Simulation summary

SnPtO₄, point defect v_Sn⁰ in a sheet, supercell of 36 atoms by MS-B86bl -> total magnetic moment per cell 4 μ_B, maximum local spin moment 0.379 μ_B
BaH₂SiP₄O₁₄ (space group P1̄), point defect Ge_P (site 2 of 2), 1/8 substitution by r²SCAN+rVV10 -> total magnetic moment per cell 1 μ_B, maximum local spin moment 0.699 μ_B